- amorphous InGaZnO4 of low density (5.53 g/cm³), In atom (bonded to 6 O at 2.08 to 2.47 Å), defect-free, quenched sample 1: r2SCAN meta-GGA (remark: such values missed their lab check, which had only other elements; a learned potential made the glass) quadrupole coupling constant C_Q of ¹¹⁵In 179 MHz, asymmetry η_Q of the quadrupole coupling tensor 0.77